DFT results

CuNb2CS2 (P3m1, No. 156); GGA-PBEsol; net spin moment: 0.00 μ_B/atom
BaNi5Ge3 (Cmcm, No. 63); r²SCAN; volume: 15.5 Å³/atom
GdSb2 (Cmce), (112) surface; r2SCAN+rVV10; E_surf: 0.82 J/m²
GeSb2Se4 (0001) surface (R3m, No. 160); r2SCAN+D4; E_surf: 0.15 J/m²
Ba3Al2P4 (Pnma); r2SCAN+rVV10; net spin moment: 0.00 μ_B/atom
MnPt4Cu3 (0001) surface (R-3m, No. 166); r²SCAN; r2SCAN-calculated fluorine adsorption energy ΔE_F: -0.91 eV
OsSbTe (P21/c); r2SCAN+rVV10; volume: 22.4 Å³/atom
ThFe2SiC (Cmcm), element: Fe; r2SCAN, contact part; Fermi contact hyperfine field at Fe: 3.4 T
Mg8ZnN6 (P63/mcm, No. 193); HSE; net spin moment: 0.00 μ_B/atom
antifluorite magnesium germanide; the study of doping limits (r2SCAN, against HSE06's band edges); n-type doping limit below the conduction band minimum: -0.57 eV; p-type doping limit above the VBM: -0.57 eV
Ca3Pd2 (R-3); r²SCAN; net spin moment: 0.00 μ_B/atom
ZrPdSn (F-43m); HSE; calculated band gap Eg: 0.66 eV
scheelite-type samarium(III) arsenate; r²SCAN; direction-averaged CLTE at 300 K (full QHA with r2SCAN): 6.9 ppm/K; absolute ratio of negative- to positive-Grüneisen mode contributions to thermal expansion at 300 K, calculated with r²SCAN: 0.00 %
Fe4Co (I4/mmm, No. 139); r²SCAN; volume: 11.5 Å³/atom
SrMg3Cd12Te16 (110) surface (I-43m, No. 217); r²SCAN; E_surf: 0.28 J/m²
La2SnO (I-42d, No. 122); HSE (remark: without spin-orbit coupling); calculated band gap Eg: 0.08 eV